Crystal, System, Functional, Remark, Minimum recoil energy to leave any persistent lattice defect [eV], Minimum recoil energy to create a vacancy–interstitial pair of either the recoiling atom or another atom [eV]
aluminum trifluoride, "F primary knock-on atom (PKA), 176-atom α-AlF₃ supercell at 0 K, 2-fold Al-coordinated recoil atom, direction ≈ [-1010] + 3°, 78° to the nearest bond, b = 0.2 Å for the F atom 3.4 Å ahead", r2SCAN molecular dynamics, not checked against measurements, 19.7, 19.7